Calculations on CaCuSn [#44] (r²SCAN geometry, a < c < b setting) with r²SCAN yield a ballistic conductance per unit area across the (001) plane of 0.216 ×10¹⁵ S/m², a ballistic conductance per unit area across the (100) plane of 0.387 ×10¹⁵ S/m², a ballistic conductance per unit area across the (010) plane of 0.217 ×10¹⁵ S/m², a ballistic conductance per unit area across the (110) plane of 0.382 ×10¹⁵ S/m², a ballistic conductance per unit area across the (101) plane of 0.351 ×10¹⁵ S/m² and a ballistic conductance per unit area across the (011) plane of 0.219 ×10¹⁵ S/m². Calculations on Ni2AuSn4 [#166] with TASK (remark: not checked against measurements) yield a ballistic conductance per unit area across the (0001) plane of 0.429 ×10¹⁵ S/m², a ballistic conductance per unit area across the (10-10) plane of 0.674 ×10¹⁵ S/m², a ballistic conductance per unit area across the (11-20) plane of 0.651 ×10¹⁵ S/m², a ballistic conductance per unit area across the (10-11) plane of 0.672 ×10¹⁵ S/m² and an average Sharvin conductance per unit area over all plane orientations of 0.580 ×10¹⁵ S/m². Calculations on Lu2Ni2Al [#71] with HSE06 (remark: not checked against measurements) yield a ballistic conductance per unit area across the (111) plane of 0.585 ×10¹⁵ S/m² and an average Sharvin conductance per unit area over all plane orientations of 0.538 ×10¹⁵ S/m². Calculations on LuAlSi [#63] with LAK (remark: not checked against measurements) yield a ballistic conductance per unit area across the (111) plane of 0.458 ×10¹⁵ S/m² and an average Sharvin conductance per unit area over all plane orientations of 0.405 ×10¹⁵ S/m².